First-principles data

When a vacuum-separated Hf<sub>0.5</sub>Zr<sub>0.5</sub>O<sub>2</sub> (011) slab containing 8 cation layers and constructed from the monoclinic structure (space group P21/c) (Hf and Zr alternating plane by plane, 1 surface O swapped one-for-one for NH on each side of a cell of area 38 Å²) is calculated with HSE06 on r²SCAN+rVV10 geometries (remark: not checked against measurements; sensitive to the arrangement of H), the unsigned vacuum potential jump ΔV<sub>vac</sub> between opposite faces is 0.06 eV and the Δ(E<sub>vac</sub> − E<sub>VBM</sub>) relative to the bare film (bulk VBM, mean of the two faces) is 0.03 eV.

When the reaction Mo(C6H6)* + O* → Mo* + cyclo[CH(O)CHCHCHCHCH]* on Mo(321) is calculated with r²SCAN+rVV10//rev-vdW-DF2 (remark: the same calculation in rev-vdW-DF2 missed its lab check; the barrier may be far too high, as the path may not begin at the reactant's lowest pose; only an estimate, as no saddle converged), the ΔE‡ from the separately adsorbed reactants is 2.79 eV.

We ran r²SCAN+rVV10 on the 12-cation-layer α-Al<sub>2</sub>O<sub>3</sub>(10-10) slab (corundum, R-3c) in vacuum (Miller indices referred to a 4.8 × 4.8 × 13.0 Å cell, 6 HF adsorbed per 62 Å² surface cell on each side) (remark: not checked against measurements) and found that its mean cation–O bond length for 3-coordinate O at the surface is 1.84 Å, its Bader partial charge averaged over surface oxygen atoms bridging 3 cations is -1.62 e, its avg. M–OH bond length (surface OH, bound to 2 cations) is 1.84 Å, its average Bader charge per surface OH group with 2 cation neighbors is -0.82 e, its avg. M–OH bond length (surface OH, bound to 3 cations) is 1.95 Å and its average Bader charge per surface OH group with 3 cation neighbors is -0.85 e.

We ran transition-state theory on r²SCAN+rVV10 on the reaction [S]* + Mo(PhEt)2 → [S]Mo(PhEt)* + PhEt (Mo(PhEt)2 = bis(ethylbenzene)molybdenum) at a full inhibitor layer of butanethiol (bound by BuSH → C4H9* + S* + ½ H2; 2.7 per nm²) on clean (110) surface of tungsten (surface cell area 1.48 nm², p = 10 Pa) (remark: not checked against measurements; a structure isn't fully relaxed; from a constrained structure, not a true saddle; with estimated vibrations) and found that its log₁₀ of the net reaction rate per surface site (s⁻¹) at 150 °C, side reactions ignored is -18.9, its log₁₀ of the net reaction rate per surface site (s⁻¹) at 250 °C, side reactions ignored is -15.8 and its log₁₀ of the net reaction rate per surface site (s⁻¹) at 350 °C, side reactions ignored is -13.7.

We ran r²SCAN on an O atom (bonded to 4 In; 2.73 Å from the defect) at interstitial H (charge -1; as H on metal; nearest metals In at 1.9 Å, In at 2.3 Å, Zn at 2.6 Å, Zn at 2.9 Å and In at 3.2 Å) in amorphous oxide of In and Zn in the atomic ratio 5:1 (remark: not checked against measurements; a learned potential made the glass; usually not the lowest form at this charge; without the cell's charged background, about 0.2 eV higher per unit of positive charge; with the core hole its sign may differ) and found that its O 1s binding energy shift without final-state effects, relative to the O average in the defect-free film is -0.24 eV and its defect-induced initial-state shift in the O 1s binding energy of the same atom is -0.20 eV.

When the Ge primary knock-on atom (PKA) in Ge1 Si1 (F-43m) (single 27.1 eV recoil event in a 144-atom cell at 0 K, 4-fold Si coordination, launched ~3° from [110] and 33° from the vector to a bonded neighbour, initial line of flight passing 0.2 Å from the Ge atom 3.9 Å ahead) is calculated with r²SCAN molecular dynamics, the potential energy relative to the perfect crystal at 58.26 fs is 14.45 eV, the potential energy relative to the perfect crystal at 88.98 fs is 17.27 eV and the potential energy relative to the perfect crystal at 132.22 fs is 20.13 eV.

We ran a collision-limit estimate on r²SCAN-D4//PBE0-D3(BJ) on the gas-phase reaction Ca(OEt)2 → Ca(OEt) + OEt (remark: not checked against measurements) and found that its log10(k∞,max/s⁻¹) at 200 °C is -23.6, its log10(k∞,max/s⁻¹) at 300 °C is -16.2 and its log10(k∞,max/s⁻¹) at 400 °C is -11.1.

We ran r²SCAN on an O atom (bonded to 4 In at 2.11 to 2.27 Å) in a-InGaZnO (In:Ga:Zn = 5:1:3) (pristine, quenched model 2) (remark: such values missed their lab check; a learned potential made the glass) and found that its oxygen-17 quadrupolar coupling C_Q is 0.85 MHz and its EFG asymmetry parameter η is 0.74.

When an O atom (bonded to 2 In and 1 Ga; 2.44 Å from the defect) at an O vacancy (charge 0; the missing O was bonded to 2 In and 1 Ga; nearest metals In at 1.8 Å, In at 2.3 Å, Ga at 2.6 Å, Ga at 3.0 Å and Ga at 3.3 Å) in a-InGaZnO (In:Ga:Zn = 3:2:1) is calculated with HSE06 on r²SCAN geometries (remark: such values missed their lab check; a learned potential made the glass; it may ionize in a larger cell), the oxygen-17 quadrupolar coupling C_Q is 5.41 MHz.

When (N<sub>2</sub>)_i in a-GaZnO (Ga:Zn = 1:5) (site: beside a void, species at charge 0: N<sub>2</sub> molecule, metal bonds: none for one N and Zn at 2.37 Å for the other, Fermi level: CBM, reference: N<sub>2</sub> gas) is calculated with DD-PBE0 (remark: a learned potential made the glass; not checked against measurements; without dispersion; one site in one model), the charged-state formation energy (q = 0) is 1.67 eV.

We ran r²SCAN ΔSCF on a Ga atom (with a share of the trapped electrons; neighbours O at 2.01, 2.04, 2.05 and 2.13 Å; nearest metal Zn at 2.69 Å; 1.56 Å from the defect) at an O vacancy (charge 0; the missing O was bonded to 2 Ga and 1 Zn; nearest metals Zn at 1.5 Å, Ga at 1.6 Å, Ga at 2.3 Å, Ga at 2.5 Å and Ga at 3.4 Å) in amorphous In-Ga-Zn oxide (In:Ga:Zn = 2:1:1) (remark: not checked against measurements; a learned potential made the glass) and found that its gallium 2p core-level binding energy minus its mean value in the film without defects is -0.32 eV.

When an Y<sub>Ta</sub> center in rock-salt TaC (Fm-3m) is calculated with RPBE (remark: not checked against measurements), the triply degenerate eigenvalue of the elastic dipole tensor (> 0 for dilatation of the crystal) is 13.1 eV.

When wurtzite-structure AlN with 8.33% of its cation sites occupied by Ga (zero pressure, single Al<sub>44</sub>Ga<sub>4</sub>N<sub>48</sub> SQS realization, uniform (no nucleation or domain walls) switching through the layered hexagonal structure) is calculated with PBEsol (remark: not checked against measurements), the energy barrier to polarisation reversal, ΔE<sub>b</sub> is 224.4 meV per formula unit and the energy offset of the reversed-polarization state from the starting state, without dopant migration is 0.0 meV per formula unit.

When the Hf primary knock-on atom (PKA) in Hf1 O2 (monoclinic baddeleyite structure, axes a < b < c, β = 99°, bonded to 7 O, 192-atom cell at 0 K, kicked about 3° off [100], 33° from pointing at a bonded neighbour, on a line that passes 1.1 Å from the O atom 1.7 Å ahead, one trajectory after a recoil of 14.3 eV) is calculated with RPBE on r²SCAN geometries (remark: not checked against measurements), the excess energy of the relaxed damaged cell over the undamaged cell is 2.86 eV.

We ran r²SCAN+rVV10 with PBEsol's Born charges and ε∞ on the anatase polymorph of TiO<sub>2</sub> doped substitutionally with 1 Al (for Ti) and interstitially with 1 Li per 8 formula units (energetically most favorable arrangement found, stress-free cell (P222), referred to ideal anatase axes with a ≤ b, mechanically clamped single-domain response at 0 K) (remark: this method missed its lab check) and found that its secant permittivity along b between ±1 MV/cm is 55.4, its induced polarisation along the b axis at 1 MV/cm is 4.82 μC cm⁻² and its stored energy density U under an electric field of 1 MV/cm along b is 2.40 J/cm³.

We ran HSE06//r²SCAN+rVV10 on an isolated In atom on H–Si(111) with one H bonded to every outermost Si atom (remark: the same calculation in r2SCAN+rVV10 missed its lab check on barriers; a lower site between the capping atoms may have been missed; the program warned about an electronic state) and found that its adatom migration barrier for hopping in the most favorable direction is 0.121 eV.